{"formula": "Ag2CdSnSTe3", "sg": "Cc", "xc": "N12", "formation energy [eV per atom]": -0.19}
{"formula": "Hg4ZnSeTe4", "sg": "#119", "xc": "vdW-DF2", "formation energy [eV per atom]": -0.07}